First-principles data

Crystal  Symmetry  Method  Result
Aurivillius-phase Bi₂W₂O₉  Pbcn  r2SCAN  conduction-band effective mass 1.60 m_0
In2SnI2Cl2  Immm  r2SCAN + spin-orbit coupling  spin splitting ΔE_VB 0.00 meV; valence-band linear Rashba/Dresselhaus spin-splitting coefficient 0.00 eV Å; magnitude of the conduction-band spin splitting 0.00 meV; conduction band spin splitting parameter α_c 0.00 eV Å
La₂Co₄Ge₃P  P4mm  r2SCAN  average atomic basin volume of lanthanum from Bader analysis 20.6 Å^3; average atomic basin volume of cobalt from Bader analysis 13.3 Å^3; average atomic basin volume of germanium from Bader analysis 18.3 Å^3; average atomic basin volume of phosphorus from Bader analysis 18.4 Å^3
TlSr₂YCu₂O₇  Pmm2  r2SCAN  ΔH_f -2.1 eV per atom
SrPd₄Sn₁₂  Im3̄  r2SCAN  ΔH_f -0.3 eV per atom
alpha-CoV₂O₆  C2/m  r2SCAN+U  hole eff. mass (b direction) 7.8 m_0; m* of holes at 34° from the a-axis 17 m_0; effective hole mass along a direction tilted 34° from the normal to the a–b plane 33 m_0
Ga₂(SeO₄)₃  R3̄  r2SCAN  stiffness matrix element C11 105 GPa; stiffness matrix element C12 27.6 GPa; stiffness matrix element C13 41.6 GPa; stiffness matrix element C33 90.6 GPa; stiffness matrix element C44 35.2 GPa; stiffness matrix element C14 -2.7 GPa
AgMn2Se4  Fd-3m  r2SCAN + spin-orbit coupling  magnetization due to electron spin 0.52 T
Y3RuAl3Si2  P-62m  r2SCAN  stiffness matrix element C11 171 GPa; stiffness matrix element C12 41.0 GPa; stiffness matrix element C13 72.7 GPa; stiffness matrix element C33 201 GPa; stiffness matrix element C44 99.1 GPa
Fe₄Ir₅Zn  P4/mmm  r2SCAN  maximum local spin magnetic moment μ_spin within a sphere 3.38 μ_B
Pt3Ge4  R-3m  r2SCAN  bulk modulus K 146 GPa
C₉H₈N₂O  P2₁  r2SCAN+rVV10  m* of holes at 6° from the a-axis 2.6 m_0; effective hole mass along a direction tilted 6° from the normal to the a–b plane 10 m_0; hole eff. mass (b direction) 14 m_0
Sc6Ir5In  Immm  r2SCAN  400–700 nm absorption cross section per volume of a sphere in water in the small-particle limit 22 μm²/μm³; 700–1350 nm absorption cross section per volume of a sphere in water in the small-particle limit 4.2 μm²/μm³
Ag₃OF  C2/m  r2SCAN  bulk-to-shear modulus ratio 7.22; compressional wave velocity 3.39 km s⁻¹; transverse elastic wave velocity v_t 1.16 km s⁻¹; average sound velocity 1.32 km s⁻¹; Debye characteristic temperature 159 K; κ_min 0.52 W m⁻¹ K⁻¹
Zr₃ZnC  Cmcm  r2SCAN  average atomic basin volume of zirconium from Bader analysis 16.4 Å^3; average atomic basin volume of zinc from Bader analysis 24.5 Å^3; average atomic basin volume of carbon from Bader analysis 15.1 Å^3
LiBrF₄  C2/c  r2SCAN  VB1–VB2 splitting 0.03 eV